DFT results

reaction IrH(PF3)4(g) + 23/2 H2O(g) → Ir(s) + 23/4 O2(g) + 4 PH3(g) + 12 HF(g) | CCSD(T) with measured sublimation enthalpies | change in enthalpy on reaction, ΔH, at 298 K 37.15 eV
reaction MoF6(g) + SiH2I2(g) → Mo(s) + SiF4(g) + 2 HF(g) + 2 I(g) | CCSD(T) with measured sublimation enthalpies | change in enthalpy on reaction, ΔH, at 298 K -3.03 eV
Ru(CH2CHCHCH2)(CO)3 (g) + 11 O3 (g) = Ru (s) + 7 CO2 (g) + 3 H2 (g) + 11 O2 (g) | ωB97M(2) with measured sublimation enthalpies (remark: the same calculation in ωB97M-V missed its lab check) | change in enthalpy on reaction, ΔH, at 298 K -44.08 eV
gas-to-solid reaction forming one TiSi2(s) from TiBr4(g) and 8 SiH3Cl(g), with 2 SiBr2(g), 4 SiCl2(g) and 12 H2(g) as by-products | ωB97M(2) with measured sublimation enthalpies and rev-vdW-DF2's formation energy of the solid (remark: the same calculation in ωB97M-V missed its lab check) | change in enthalpy on reaction, ΔH, at 298 K 8.06 eV
reaction 2 Ni(Me-amd)2(g) + SiH3Cl(g) → Ni2Si(s) + 3 HMe-amd(g) + CH3NCCH2(g) + HCN(g) + H2(g) + HCl(g), HMe-amd: N,N'-dimethylacetamidine, Me-amd: N,N'-dimethylacetamidinate | CCSD(T) with measured sublimation enthalpies and rev-vdW-DF2's formation energy of the solid | change in enthalpy on reaction, ΔH, at 298 K 0.27 eV
the reaction Co(CO)4(g) + 2 SiH3N(CH3)2(g) → CoSi2(s) + 2 HN(CH3)2(g) + 4 CO(g) + 2 H2(g) | ωB97M-V with measured sublimation enthalpies and rev-vdW-DF2's formation energy of the solid (remark: this method missed its lab check) | change in enthalpy on reaction, ΔH, at 298 K -1.00 eV
the reaction Rh(acac)(cod)(g) + 11 NH3(g) → Rh(s) + 11 HCN(g) + 2 CO(g) + 41/2 H2(g), acac: acetylacetonate, cod: 1,5-cyclooctadiene | ωB97M-V with measured sublimation enthalpies (remark: this method missed its lab check) | change in enthalpy on reaction, ΔH, at 298 K 22.14 eV
reaction IrH(PF3)4(g) + Al(CH3)3(g) → IrAl(s) + 4 PF3(g) + C2H6(g) + CH4(g) | ωB97M-V with measured sublimation enthalpies and rev-vdW-DF2's formation energy of the solid (remark: this method missed its lab check) | change in enthalpy on reaction, ΔH, at 298 K -0.44 eV